Simulation summary

crystal, symmetry, system, theory, remark, result
amorphous HfO2 surface with an OH density of 6.7 nm⁻², -, "reaction WF6 → WF5* + F*, simulation cell cross-section 1.19 nm²", r²SCAN+rVV10, this method missed its lab check on barriers; a higher saddle may lie on the way; includes a rearrangement of the surface; one patch of a glass that a learned potential made; other bonds change too, activation barrier from the adsorbed state 0.78 eV
Pt, Fm-3m, "twin lamella three spacings thick on (111), both faces together", LDA on r²SCAN geometries, not checked against measurements, fault energy per unit area 323 mJ/m²
hydroxylated (0001) surface of α-Al2O3 with a bridging OH density of 15.3 nm⁻², -, "C atom (in C7H9Ru; bonded to 3 C and Ru) of the adsorbed product of the step O-H* + Ru(EtCp)2 → O-Ru(EtCp)* + EtCpH, adsorbate coverage of 0.73 per nm²", r²SCAN ΔSCF on r²SCAN+rVV10 geometries, "its lab check passed, but had no case like this; the product may have lower forms", C 1s core-electron binding energy (CEBE) from the adsorbate-free substrate's vacuum level on a scale anchored to one measured line 288.86 eV
free pair of neutral boron and aluminum atoms, -, "lowest state found, E(AB) − E(A) − E(B)", scalar-relativistic Hartree-Fock, not checked against measurements, interaction energy ΔE_int at 1.3 Å 8.046 eV; interaction energy ΔE_int at 1.4 Å 4.561 eV; interaction energy ΔE_int at 1.5 Å 2.165 eV; interaction energy ΔE_int at 1.6 Å 0.594 eV; interaction energy ΔE_int at 1.8 Å -0.920 eV